Simulation summary

r2SCAN run on zinc-blende indium(III) phosphide, Mg dopant on an In site complexed with a P-on-In antisite, charge 0, C1 symmetry, local vibrational mode: the 11th highest of 12 found about its light atoms, in a phonon gap (remark: further local modes may be missing) finished: share of the mode's kinetic energy (on the defect's P) = 0.23, share of the mode's kinetic energy (on the defect's Mg) = 0.14, share of the mode's kinetic energy (on a P 2.51 Å from the defect's Mg) = 0.06, share of the mode's kinetic energy (on a P 2.61 Å from the defect's P) = 0.06, share of the mode's kinetic energy (on a P 2.30 Å from the defect's P) = 0.05, share of the mode's kinetic energy (on a nearby In, the highest in share of 3 such) = 0.04
r2SCAN run on 4H-carborundum, B dopant on a Si site complexed with a B dopant on a Si site, 4H polytype, charge -1, C1 symmetry, local vibrational mode: the 3rd highest of 5, mostly of atoms other than the defect's B and B, in a phonon gap finished: share of the mode's kinetic energy (on a C 1.75 Å from the defect's B) = 0.18, share of the mode's kinetic energy (on a C 1.65 Å from the defect's B) = 0.17, share of the mode's kinetic energy (on a C 1.66 Å from the defect's B) = 0.16, share of the mode's kinetic energy (on a C 1.77 Å from the defect's B) = 0.12, share of the mode's kinetic energy (on the defect's B with the longer distance to its nearest C) = 0.04, share of the mode's kinetic energy (on a C 1.81 Å from the defect's B) = 0.04
r2SCAN run on cubic gallium(III) arsenide, B dopant on a Ga site complexed with a vacant Ga site, charge -1, Cs symmetry, local vibrational mode: the 2nd highest of 3 finished: share of the mode's kinetic energy (on the defect's B) = 0.93, share of the mode's kinetic energy (on an As 2.19 Å from the defect's B, the higher in share of 2 such) = 0.02, share of the mode's kinetic energy (on an As 2.19 Å from the defect's B, the lower in share of 2 such) = 0.02, angle of the motion from a ⟨110⟩ direction (for the defect's B) = 1 degrees
r2SCAN run on m-hafnium dioxide, Si dopant on a Hf site complexed with a Ti dopant on a Hf site, charge -1, C1 symmetry, local vibrational mode: the 2nd highest of 3, mainly a stretch of O-Si finished: share of the mode's kinetic energy (on an O 1.65 Å from the defect's Si) = 0.52, share of the mode's kinetic energy (on the defect's Si) = 0.20, share of the mode's kinetic energy (on an O 1.64 Å from the defect's Si) = 0.11, share of the mode's kinetic energy (on an O 1.66 Å from the defect's Si) = 0.10
r2SCAN run on wurtzite zinc(II) oxide [P6₃mc, #186], N dopant on an O site complexed with a N dopant on an O site, charge -1, Cs symmetry, local vibrational mode: the 3rd highest of 3 (remark: may lie within the host's longitudinal optical band) finished: share of the mode's kinetic energy (on the defect's N with the shorter distance to its nearest Zn) = 0.72, share of the mode's kinetic energy (on the defect's N with the longer distance to its nearest Zn) = 0.07, share of the mode's kinetic energy (on a Zn 1.93 Å from the defect's N) = 0.03, angle of the motion from the c axis (for the defect's N with the shorter distance to its nearest Zn) = 45 degrees
r2SCAN run on hexagonal lanthanum(III) oxide, Al dopant on a La site complexed with a Hf dopant on a La site, charge +1, C1 but nearly Cs symmetry, local vibrational mode: the 3rd highest of 5 finished: share of the mode's kinetic energy (on the defect's Al) = 0.42, share of the mode's kinetic energy (on an O 1.81 Å from the defect's Al, the higher in share of 2 such) = 0.27, share of the mode's kinetic energy (on an O 1.81 Å from the defect's Al, the lower in share of 2 such) = 0.22, angle of the motion from the c axis (for the defect's Al) = 89 degrees
r2SCAN run on wurtzite gallium(III) nitride, B dopant on a Ga site complexed with a B dopant on a Ga site, charge +1, C1 symmetry, local vibrational mode: the 8th highest of 13 found about its light atoms, in a phonon gap (remark: further local modes may be missing) finished: share of the mode's kinetic energy (on the defect's B with the longer distance to its nearest N) = 0.21, share of the mode's kinetic energy (on an N 1.65 Å from the defect's B, the higher in share of 2 such) = 0.17, share of the mode's kinetic energy (on an N 1.66 Å from the defect's B) = 0.14, share of the mode's kinetic energy (on an N 1.60 Å from the defect's B) = 0.13, share of the mode's kinetic energy (on an N 1.65 Å from the defect's B, the lower in share of 2 such) = 0.12, angle of the motion from the c axis (for the defect's B with the longer distance to its nearest N) = 38 degrees
r2SCAN run on B3 aluminium arsenide, O dopant on an As site complexed with a vacant Al site, charge 0, C3v symmetry, local vibrational mode: the 5th highest of 5, 2-fold degenerate, in a phonon gap (remark: the ground state's spin is unsure) finished: share of the mode's kinetic energy (on a nearby As, the 3rd highest in share of 3 such) = 0.05